According to r²SCAN, Fe₄Ni₃YO₁₂ in Im3̄, #204 has a density ρ of 5.82 g/cc, an energy of cohesion of 5.18 eV per atom and a DOS at the Fermi level of 0.206 per eV per atom.

At the PBE level, CrGaSe₃ in Pnma, #62 shows a net spin moment of 0.00 μ_B/atom.

At the r2SCANh level, CdSrSe₂ in R3̄m, #166 shows a calculated bandgap of 2.55 eV.

According to HSE06, RbAgPdF6 in F-43m has a calculated bandgap of 1.89 eV.

At the r²SCAN level, Mg₃CuLuS₅ in Cmcm, #63 shows a net spin moment of 0.00 μ_B/atom.

According to r²SCAN, Pd3Si in Pnma (no spin) has a heat of formation of -0.61 eV per atom. As measured, Pd3Si (Pnma) has a formation enthalpy of -253 kJ/mol (298 K).

At the r²SCAN level, oxyvanite (V₃O₅) shows a heat of formation of -2.67 eV per atom. As measured, V3O5 (P2/c) has a formation enthalpy of -1942.7 kJ/mol (298 K).

According to r²SCAN, La2InSn2 in Immm has a heat of formation of -0.77 eV per atom.

According to r²SCAN, PbSeO₃ in P2₁/m, #11 has a heat of formation of -1.12 eV per atom. When it is measured, the formation enthalpy is -127.3 kcal/mol (298 K).

According to r²SCAN, Pt₂Ni₂FeTh in Amm2, #38 has a max. atomic moment of 2.89 μB, a μ_0M_s of 0.44 T, a modulus of the electron spin polarization P(E_F) of 52 % and a magnetic energy difference ΔE = E_other − E_FM (lowest-energy other order) of 10 meV per magnetic atom.

According to r2SCAN+U, Mn2WMoO6 in P1 has a max. atomic moment of 4.12 μB, a μ_0M_s of 0.00 T and a magnetic energy difference ΔE = E_other − E_FM (lowest-energy other order) of -63 meV per magnetic atom.

At the G0W0 with the Wannier-Mott model (from r2SCAN) level, InZn₂LiSe₄ in I4̄, #82 shows an energy of the lowest-lying direct excitonic state at the G₀W₀+BSE level of 2.64 eV.